crystal, space group, system, method, E_ads(N) from BEEF-vdW [eV]
Ta₄VGe₃, "I4/mcm, tetragonal", "(101) slab, slab: large", "BEEF-vdW, on RPBE's structures", -2.40